Bi4SeTe5, 2D form, uniaxial ΔL/L0 = +1.2% along the in-plane direction orthogonal to a shortest lattice vector by DFT (PBEsol) => CBM depth below vacuum 4.65 eV
SnGeSe2, sheet, +4.8% biaxial strain in its plane by DFT (PBEsol) (remark: doubtful) => CBM depth below vacuum 3.81 eV
CdBrI, sheet, +1.6% biaxial strain in its plane by DFT (PBEsol) (remark: doubtful) => CBM depth below vacuum 4.00 eV
Bi2Sb4Se6Te3, sheet, -2.4% biaxial strain in its plane by DFT (PBE) => CBM depth below vacuum 4.51 eV
BN, 2D form, both in-plane lattice constants changed by +0.75% by HSEsol => CBM depth below vacuum 0.93 eV
MoSSe, 2D form, uniaxial ΔL/L0 = +1.5% along the in-plane direction orthogonal to a shortest lattice vector by r2SCAN+rVV10 (remark: doubtful) => CBM depth below vacuum 4.50 eV
WS2, 2D form, both in-plane lattice constants changed by -1.5% by HSE06 hybrid DFT => CBM depth below vacuum 3.44 eV
In2GaSe3, 2D form by DFT (PBEsol) => CBM depth below vacuum 4.23 eV